DFT results

r2SCAN+rVV10 run on freestanding (101)-oriented tetragonal ZrO2 (P42/nmc) thin film with a thickness of 5 cation layers, indexed on a 3.6 × 3.6 × 5.2 Å cell, with 2 × (O replaced by 2 F) on each face per 45 Å² cell (remark: not checked against measurements) finished: mean bond length of F bound to 1 cation (at the surface) = 1.89 Å, mean Bader charge of F bound to 1 cation (at the surface) = -0.66 e, mean bond length of F bound to 3 cations (at the surface) = 2.34 Å, mean Bader charge of F bound to 3 cations (at the surface) = -0.78 e, mean bond length of O bound to 3 cations (at the surface) = 2.12 Å, mean Bader charge of O bound to 3 cations (at the surface) = -1.29 e
r2SCAN+rVV10 run on a free-standing (011) film of 8 cation layers cut from polar orthorhombic (Pca21) HfO2, polar axis c, with 2 × (O replaced by 2 F) on each face per 37 Å² cell (remark: not checked against measurements) finished: mean bond length of F bound to 1 cation (at the polarization's positive face) = 1.89 Å, mean Bader charge of F bound to 1 cation (at the polarization's positive face) = -0.66 e, mean bond length of F bound to 2 cations (at the polarization's positive face) = 2.14 Å, mean Bader charge of F bound to 2 cations (at the polarization's positive face) = -0.78 e, mean bond length of F bound to 3 cations (at the polarization's positive face) = 2.23 Å, mean Bader charge of F bound to 3 cations (at the polarization's positive face) = -0.77 e
r2SCAN+rVV10 run on Pca2_1 Hf0.5Zr0.5O2 (111) slab in vacuum (8 cation layers), polar axis c, Hf and Zr in alternate planes, with 1 × (F⁻ added on the positive face and O replaced by F on the negative face) per 45 Å² cell (remark: not checked against measurements) finished: mean bond length of F bound to 1 cation (at the polarization's positive face) = 1.97 Å, mean Bader charge of F bound to 1 cation (at the polarization's positive face) = -0.74 e, mean bond length of O bound to 2 cations (at the polarization's positive face) = 2.00 Å, mean Bader charge of O bound to 2 cations (at the polarization's positive face) = -1.24 e, mean bond length of O bound to 3 cations (at the polarization's positive face) = 2.17 Å, mean Bader charge of O bound to 3 cations (at the polarization's positive face) = -1.33 e